Calculated properties

* amorphous Al2O3 with 7.2 F per nm², F atom (bonded to Al of the surface) of intact adsorbed NF3, coverage 0.90 per nm²: r²SCAN on r²SCAN+rVV10 geometries (remark: one small patch, and a learned potential made the glass; the surface is metastable, as it has a lower form; partly dissociated, with a bond stretched by over 18%; at best metastable, as a reacted form is lower) Bader charge of F (ground state) -0.51 e
* aqueous Ge-S scission with HF as the etching species (GeH2(OH)-SGeH3 cluster for GeS2), 3 further explicit waters, etchant at 1 mol/L, associative path: LC-ωPBE-D3(BJ)/SMD//B3LYP-D4 (remark: this method missed its lab check) Gibbs energy barrier at 25 °C (largest rise from the reactants or any minimum reached first) 71.4 kJ/mol, log10 of the Eyring rate per bond in s⁻¹ (25 °C, 1 mol/L of etchant) 0.3